Computed values

We ran LDA on a (1 0 0)-oriented surface of monoclinic PbMg [C2/m, #12] (film 21.9 angstroms in thickness) (remark: doubtful: it includes the strain energy of another functional's geometry) and found that its surface energy is 0.46 J/m2. We ran r²SCAN on the (001) surface of rock-salt YbS [Fm-3m] (14.1 Å film) and found that its surface energy is 0.66 J/m2. We ran PBE on the (110) surface of zinc-blende GaSb [F-43m] (4.4 Å film) and found that its surface energy is 0.36 J/m2. When a (0 1 0)-oriented surface of orthorhombic AlIn2Sc2N5 [Imm2, #44] (film 6.8 angstroms in thickness) is calculated with PBE, the surface energy is 0.88 J/m2. We ran PBEsol on the (110) surface of beta-ZrSi [Cmcm] (10.5 Å film) and found that its surface energy is 2.63 J/m2. When a (0 1 0)-oriented surface of orthorhombic TiZrGe2 [Amm2, #38] (film 3.9 angstroms in thickness) is calculated with PBE, the surface energy is 1.60 J/m2. When the (11-20) surface of CdZnO2 [R3m] (5.1 Å film) is calculated with MACE-MPA-0+D3(BJ) (machine-learned potential), the surface energy is 0.97 J/m2. When a (0 0 1)-oriented surface of pyrite-type ruthenium disulfide (film 8.4 angstroms in thickness) is calculated with r²SCAN, the surface energy is 1.27 J/m2.